Computed values

## aniline adsorbed on bare rutile GeO2(110), molecular adsorption, coverage 0.93 nm⁻²
r²SCAN+rVV10 results
shortest bond from adsorbate N to surface Ge: 2.08 Å
shortest hydrogen bond (N-H···O, from the adsorbate's H to the acceptor): 1.96 Å
largest change in C-N bond length on adsorption: 0.060 Å
largest change in N-H bond length on adsorption: 0.029 Å
largest change in C-C bond length on adsorption: -0.013 Å